DFT results

Within r2SCAN, the Mg_Hf defect in an MIM stack of orthorhombic Hf0.5Zr0.5O2 between TiN(111) electrodes with an excess of 5.6 O/nm² (at interface 1, 3.0 Å from the electrode's outer plane, bonded to 7 O, 6.3×10¹³ per cm²) (remark: one site in one model; not checked against measurements) is found to have a formation energy at the electrode's Fermi level (against hcp Mg and hcp Hf) of -0.50 eV.

an O vacancy in a stack of amorphous HfO2 between TiN(001) electrodes (9.2 Å from the electrode's outer plane at interface 1, in the amorphous HfO2, at a site bonded to 3 Hf, 8.6×10¹³ per cm²) was studied in HSE06 (remark: one site in one model; includes a wider rearrangement of the stack; a lone defect's would differ; not checked against measurements), where its formation energy at the electrode's Fermi level (against O2 molecules) equals 5.91 eV, its scavenging energy to move this site's O into the electrode (negative if favourable) (between the electrode's inner atoms) equals 7.57 eV, its scavenging energy to move this site's O into the electrode (negative if favourable) (in a vacancy of N that the electrode already has) equals 1.88 eV and its energy to move this site's O to the nearer interface (negative if favourable) equals 1.91 eV.

Within r2SCAN, interstitial H in a stack of amorphous Al2O3 sandwiched between Mo(110) electrodes, with an excess of 6.2 O per nm² (6.8 Å from the electrode's outermost atomic layer at interface 1, in the amorphous Al2O3, 8.9×10¹³ cm⁻²) (remark: one site in one model; a lone defect's would differ; only one void was searched; not checked against measurements) is found to have a formation energy at the electrode's Fermi level (against H2 molecules) of 0.48 eV.

Within HSE06, interstitial O in a stack of monoclinic ZrO2(010) between TiN(001) electrodes with 5.5 extra O per nm² (within the electrode, d = 2.4 Å from interface 1, 9.2×10¹³ cm^-2) (remark: one site in one model; the defect moves or rebonds away from this site; not checked against measurements) is found to have a formation energy at the electrode's Fermi level (against O2 molecules) of -0.92 eV.

Within LAK, an O vacancy in an a-HfO2 stack contacted on both sides by TaN(001) electrodes (interface 1, a-HfO2 side, 5.7 Å from the electrode's surface plane, site bonded to 4 Hf, 8.0×10¹³ /cm²) (remark: one site in one model; not checked against measurements) is found to have a formation energy at the electrode's Fermi level (against O2 molecules) of 6.08 eV, a scavenging energy to move this site's O into the electrode (negative if favourable) (between the electrode's inner atoms) of 4.97 eV, a scavenging energy to move this site's O into the electrode (negative if favourable) (in a vacancy of N that the electrode already has) of 4.69 eV and an energy to move this site's O to the nearer interface (negative if favourable) of 0.81 eV.

Within HSE06, Cl_O in a-Al2O3 between ruthenium electrodes with (0001) surfaces (site coordinated to 2 Al and 1 Ru, 2.0 Å from the electrode's surface plane at interface 1, 10.5×10¹³ cm⁻²) (remark: one site in one model; the defect moves or rebonds away from this site; run without spin; not checked against measurements) is found to have a formation energy at the electrode's Fermi level (against Cl2 molecules and O2 molecules) of 1.10 eV.

Within r2SCAN, Si_Al in the TiN(001)/a-Al2O3/TiN(001) stack (at interface 1, 3.0 Å from the electrode's outer plane, bonded to 4 O, 8.6×10¹³ per cm²) (remark: one site in one model; includes a wider rearrangement of the stack; not checked against measurements) is found to have a formation energy at the electrode's Fermi level (against Si and fcc Al) of 2.49 eV.

Within r2SCAN, H in place of O in the a-SiO2 stack between Ru(0001) electrodes, with an added 1.1 O/nm² (site coordinated to 1 Ru and 1 Si, 1.3 Å from the electrode's surface plane at interface 1, 10.5×10¹³ cm⁻²) (remark: one site in one model; the defect moves or rebonds away from this site; not checked against measurements) is found to have a formation energy at the electrode's Fermi level (against H2 molecules and O2 molecules) of 2.96 eV.

an O vacancy in a stack of monoclinic HfO2(001) between TaC(001) electrodes (6.3 Å from the electrode's outer plane at interface 1, in the monoclinic HfO2, at a site bonded to 3 Hf, 7.5×10¹³ per cm²) was studied in r2SCAN (remark: one site in one model; not checked against measurements), where its formation energy at the electrode's Fermi level (against O2 molecules) equals 6.43 eV, its scavenging energy to move this site's O into the electrode (negative if favourable) (between the electrode's inner atoms) equals 7.65 eV, its scavenging energy to move this site's O into the electrode (negative if favourable) (in a vacancy of C that the electrode already has) equals 3.61 eV and its energy to move this site's O to the nearer interface (negative if favourable) equals 2.44 eV.

Within r2SCAN, the Si_Hf substitutional defect in the Ti3AlC(001)/m-HfO2(001)/Ti3AlC(001) heterostructure (at interface 1, 2.9 Å from the electrode's outer plane, bonded to 6 O, 7.5×10¹³ per cm²) (remark: one site in one model; far spins add noise; not checked against measurements) is found to have a formation energy at the electrode's Fermi level (against Si and hcp Hf) of 2.93 eV.